Simulation summary

Compound  Space group  System  Method  Result
Sr3Pd3GeP2  P-62m  wavelength: 633, thickness: 10  r²SCAN  smallest eigenvalue of the plasma frequency tensor 2.65 eV; optical transmission window width above the lowest-energy plasmon 0.00 eV; reflectance (633 nm) 52 %; plasmonic quality factor −ε1/ε2 at 633 nm 0.57; CIELAB L* 75; redness (a*) 3
tetragonal Br2Na  No. 139  -  r2SCAN+rVV10  smallest eigenvalue of the plasma frequency tensor 0.22 eV; α_sol (flat surface) 63 %; plasmonic quality factor −ε1/ε2 at 633 nm 10.17; reflectance (633 nm) 37 %; VLT of a 10 nm film 96 %
cubic NbTe  No. 225  wavelength: 633, thickness: 10  GGA-PBEsol  smallest eigenvalue of the plasma frequency tensor 4.49 eV; reflectance (633 nm) 75 %; plasmonic quality factor −ε1/ε2 at 633 nm 1.26; CIELAB L* 86; redness (a*) 1; CIELAB b* 15
rhombohedral Cu3LiS8  No. 148  wavelength: 633, thickness: 10  GGA-PBEsol  smallest eigenvalue of the plasma frequency tensor 3.49 eV; ratio of the second-largest to the largest principal plasma energy 1; reflectance (633 nm) 12 %; plasmonic quality factor −ε1/ε2 at 633 nm 0.00; CIELAB L* 48; redness (a*) -2
Rb2C6H  P-3m1  -  r2SCAN+rVV10  smallest eigenvalue of the plasma frequency tensor 0.47 eV; α_sol (flat surface) 50 %; plasmonic quality factor −ε1/ε2 at 1064 nm 4.68; reflectance (1064 nm) 65 %; T_vis (daylight, 10 nm thick film) 97 %; reflectivity difference ΔR between polarisations at λ = 1064 nm 85 points
trigonal C6CaLi2P  No. 156  -  r2SCAN+rVV10  smallest eigenvalue of the plasma frequency tensor 0.42 eV; α_sol (flat surface) 60 %; plasmonic quality factor −ε1/ε2 at 633 nm 0.00; reflectance (633 nm) 16 %
MgRhH2  P4/mmm  wavelength: 633, thickness: 10  r2SCAN+rVV10  smallest eigenvalue of the plasma frequency tensor 3.54 eV; reflectance (633 nm) 55 %; plasmonic quality factor −ε1/ε2 at 633 nm 0.17; CIELAB L* 69; redness (a*) 13; CIELAB b* 1
trigonal H2Li2Lu5Te6  No. 164  wavelength: 633, thickness: 10  r²SCAN  smallest eigenvalue of the plasma frequency tensor 2.53 eV; ratio of the second-largest to the largest principal plasma energy 1; reflectance (633 nm) 16 %; plasmonic quality factor −ε1/ε2 at 633 nm 0.00; CIELAB L* 50; redness (a*) 1
monoclinic Se7Y5  No. 12  -  r²SCAN  smallest eigenvalue of the plasma frequency tensor 0.90 eV; α_sol (flat surface) 76 %; plasmonic quality factor −ε1/ε2 at 633 nm 0.00; reflectance (633 nm) 17 %; T_vis (daylight, 10 nm thick film) 85 %; reflectivity difference ΔR between polarisations at λ = 633 nm 6 points
rhombohedral Ag12Al2Cd3Mg3  No. 155  wavelength: 633, thickness: 10  GGA-PBEsol  smallest eigenvalue of the plasma frequency tensor 4.02 eV; ratio of the second-largest to the largest principal plasma energy 0.95; reflectance (633 nm) 78 %; plasmonic quality factor −ε1/ε2 at 633 nm 1.15; CIELAB L* 91; redness (a*) -1
trigonal PdSe2Te3  No. 164  wavelength: 633, thickness: 10  r²SCAN  smallest eigenvalue of the plasma frequency tensor 1.82 eV; ratio of the second-largest to the largest principal plasma energy 1; reflectance (633 nm) 78 %; plasmonic quality factor −ε1/ε2 at 633 nm 0.89; CIELAB L* 90; redness (a*) 0.00
rhombohedral BaMgO6Ta2  No. 146  wavelength: 633, thickness: 200  GGA-PBEsol  smallest eigenvalue of the plasma frequency tensor 3.16 eV; ratio of the second-largest to the largest principal plasma energy 0.91; reflectance (633 nm) 22 %; plasmonic quality factor −ε1/ε2 at 633 nm 0.03; CIELAB L* 45; redness (a*) 11
orthorhombic In2LiMg2  No. 63  wavelength: 300, thickness: 10  GGA-PBEsol  smallest eigenvalue of the plasma frequency tensor 4.13 eV; ratio of the second-largest to the largest principal plasma energy 0.88; reflectance (300 nm) 83 %; plasmonic quality factor −ε1/ε2 at 300 nm 3.39; CIELAB L* 93; redness (a*) 0.00
orthorhombic NO3ReSr2  No. 71  -  r²SCAN  smallest eigenvalue of the plasma frequency tensor 0.51 eV; α_sol (flat surface) 50 %; plasmonic quality factor −ε1/ε2 at 633 nm 0.00; reflectance (633 nm) 59 %
tetragonal Hg2InMg2  No. 107  wavelength: 250, thickness: 10  GGA-PBE  smallest eigenvalue of the plasma frequency tensor 7.67 eV; reflectance (250 nm) 84 %; plasmonic quality factor −ε1/ε2 at 250 nm 4.47; CIELAB L* 95; redness (a*) 0.00; CIELAB b* 0.00
CsTlPo4  P4/mmm  wavelength: 633, thickness: 10  GGA-PBE  smallest eigenvalue of the plasma frequency tensor 0.51 eV; reflectance (633 nm) 70 %; plasmonic quality factor −ε1/ε2 at 633 nm 2.54; CIELAB L* 85; redness (a*) -5; CIELAB b* 20
tetragonal Ir3Li7Lu2  No. 123  wavelength: 633, thickness: 10  GGA-PBEsol  smallest eigenvalue of the plasma frequency tensor 3.36 eV; ratio of the second-largest to the largest principal plasma energy 1; reflectance (633 nm) 65 %; plasmonic quality factor −ε1/ε2 at 633 nm 0.88; CIELAB L* 81; redness (a*) 2
tetragonal BaGeMg2Sn  No. 129  wavelength: 633, thickness: 10  r2SCAN+rVV10  smallest eigenvalue of the plasma frequency tensor 0.40 eV; ratio of the second-largest to the largest principal plasma energy 1; reflectance (633 nm) 43 %; plasmonic quality factor −ε1/ε2 at 633 nm 0.00; CIELAB L* 74; redness (a*) -2
hexagonal CuS  No. 187  -  r²SCAN  smallest eigenvalue of the plasma frequency tensor 1.44 eV; α_sol (flat surface) 61 %; T_vis (daylight, 200 nm thick film) 7 %
B2 AuZn  Pm-3m  -  r²SCAN  smallest eigenvalue of the plasma frequency tensor 9.66 eV; α_sol (flat surface) 18 %; plasmonic quality factor −ε1/ε2 at 633 nm 0.94; reflectance (633 nm) 69 %; T_vis (daylight, 10 nm thick film) 27 %
orthorhombic Br2F2Mo  No. 65  -  r²SCAN  smallest eigenvalue of the plasma frequency tensor 0.64 eV; α_sol (flat surface) 82 %; plasmonic quality factor −ε1/ε2 at 633 nm 0.00; reflectance (633 nm) 13 %; T_vis (daylight, 10 nm thick film) 91 %
Mg3Pd3SnSb2  I-4m2  wavelength: 633, thickness: 10  GGA-PBEsol  smallest eigenvalue of the plasma frequency tensor 5.27 eV; optical transmission window width above the lowest-energy plasmon 0.00 eV; reflectance (633 nm) 67 %; plasmonic quality factor −ε1/ε2 at 633 nm 1.75; CIELAB L* 59; redness (a*) 46
AgO  Fm-3m  wavelength: 633, thickness: 10  r²SCAN  smallest eigenvalue of the plasma frequency tensor 6.78 eV; optical transmission window width above the lowest-energy plasmon 0.01 eV; reflectance (633 nm) 94 %; plasmonic quality factor −ε1/ε2 at 633 nm 9.22; CIELAB L* 96; redness (a*) -7
CaMg3B4  P-6m2  wavelength: 633, thickness: 10  GGA-PBEsol  smallest eigenvalue of the plasma frequency tensor 1.43 eV; ratio of the second-largest to the largest principal plasma energy 1; optical transmission window width above the lowest-energy plasmon 0.00 eV; reflectance (633 nm) 66 %; plasmonic quality factor −ε1/ε2 at 633 nm 0.00; CIELAB L* 82
tetragonal BaIPo  No. 129  -  r2SCAN+rVV10  smallest eigenvalue of the plasma frequency tensor 0.12 eV; α_sol (flat surface) 46 %; plasmonic quality factor −ε1/ε2 at 633 nm 0.00; reflectance (633 nm) 64 %
half-Heusler MgPdSb  -  -  r²SCAN  smallest eigenvalue of the plasma frequency tensor 6.27 eV; α_sol (flat surface) 36 %; plasmonic quality factor −ε1/ε2 at 633 nm 1.86; reflectance (633 nm) 65 %; T_vis (daylight, 10 nm thick film) 86 %; reflectivity difference ΔR between polarisations at λ = 633 nm 0 points
orthorhombic H5Pd2Rb3  No. 71  -  r2SCAN+rVV10  smallest eigenvalue of the plasma frequency tensor 1.41 eV; α_sol (flat surface) 66 %; plasmonic quality factor −ε1/ε2 at 1064 nm 1.37; reflectance (1064 nm) 46 %; T_vis (daylight, 10 nm thick film) 82 %; reflectivity difference ΔR between polarisations at λ = 1064 nm 84 points
cubic GaIrSi  No. 216  wavelength: 532, thickness: 10  GGA-PBE  smallest eigenvalue of the plasma frequency tensor 7.37 eV; reflectance (532 nm) 43 %; plasmonic quality factor −ε1/ε2 at 532 nm 0.00; CIELAB L* 71; redness (a*) 7; CIELAB b* -10
triclinic RbS8W4  No. 2  wavelength: 633, thickness: 10  r2SCAN+rVV10  smallest eigenvalue of the plasma frequency tensor 0.09 eV; ratio of the second-largest to the largest principal plasma energy 0.14; optical transmission window width above the lowest-energy plasmon 0.00 eV; reflectance (633 nm) 23 %; plasmonic quality factor −ε1/ε2 at 633 nm 0.00; CIELAB L* 58